- CoMg2O4 (space group Fd-3m, no. 227): r2SCAN heat of formation -2.09 eV/atom
- F5Fe2 (space group P-1, no. 2): r2SCAN+U heat of formation -2.56 eV/atom
- sulfur monoxide (space group P212121, no. 19): r2SCAN+rVV10 heat of formation -0.78 eV/atom
- molybdenum oxydichloride (space group Immm, no. 71): r2SCAN+rVV10 heat of formation -1.54 eV/atom; vs experiment: MoOCl2 (C2/m): formation enthalpy -126 kcal/mol (298 K)
- C2F2Ge5 (space group P-1, no. 2): r2SCAN+rVV10 heat of formation -0.66 eV/atom
- BaPtTe2 (space group Cmcm): r2SCAN heat of formation -1.08 eV/atom
- CoO2H (space group Pbcn), no spin: r2SCAN+rVV10 heat of formation -1.28 eV/atom
- hollandite-type manganese dioxide: r2SCANh heat of formation -1.90 eV/atom; vs experiment: MnO2 (pyrolusite, P42/mnm): formation enthalpy -520.03 kJ/mol, or -1.7966 eV/atom (298 K)
- AlHfMn3Ti (space group R3m, no. 160): r2SCAN heat of formation -0.23 eV/atom
- RhS4V (space group P2/m, no. 10): r2SCAN+rVV10 heat of formation -0.79 eV/atom
- Be2N3O2Sc3 (space group Cmc21, no. 36): r2SCAN heat of formation -2.41 eV/atom
- Ge2Sc3 (space group I4/mcm, no. 140): r2SCAN heat of formation -0.86 eV/atom